Simulation summary

cobalt metal (P63/mmc), relaxed [2-1-10] tensile loading at a fixed hydrostatic pressure of 4 GPa, with the pressurized crystal as the stress and strain reference / DFT-PBEsol / length of the most stretched Co–Co bond at 8.4% tensile strain: 2.649 angstrom / length of the most stretched Co–Co bond at 10% tensile strain: 2.689 angstrom